| compound | system | method | remark | isotropic ¹⁷O hyperfine coupling a [MHz] | axial ¹⁷O hyperfine coupling b (A∥ = a + 2b) [MHz] | quadrupole coupling eQVzz/h of ¹⁷O [MHz] | field-gradient asymmetry η | net spin on the atom (in its Voronoi cell) [electrons] | net s spin on the atom (in its PAW sphere) [electrons] |
|---|---|---|---|---|---|---|---|---|---|
| ferroelectric orthorhombic HfO2 | complex of a lanthanum dopant on a hafnium site and a magnesium dopant on a hafnium site, charge 0, spin 1/2, about C1 symmetry, nucleus: O with 2 Hf at 2.11 to 2.17 Å and 1 Mg at 2.46 Å, with the most spin | HSE06 | the electron may be partly the host's own | -45.0 | -120 | -13.6 | 0.14 | 0.794 | 0.011 |